Calculated properties

We ran r2SCAN meta-GGA on CoNiSi4 (space group R-3m) and found that its work of adhesion to Cu(111) by r2SCAN is 2.45 J/m², its energy of the interface with Cu(111) by r2SCAN is 0.62 J/m² and its wetting ratio with Cu(111) by r2SCAN is 0.78.
We ran r2SCAN meta-GGA on HfTaNb2P3S (space group P3m1) (partner: Cu(111)) and found that its work of adhesion to Cu(111) by r2SCAN is 3.60 J/m² and its wetting ratio with Cu(111) by r2SCAN is 1.15.